Simulation summary

Q: What does r2SCAN give for calcium scandate (space group Pnma, orthorhombic)?
A: The crystallographic density D_x is 3.93 g/cm3, the energy relative to competing phases is -16 meV per atom and the atomization energy per atom is 6.75 eV/atom.
When it is measured, the density is 3.89 g/cm³.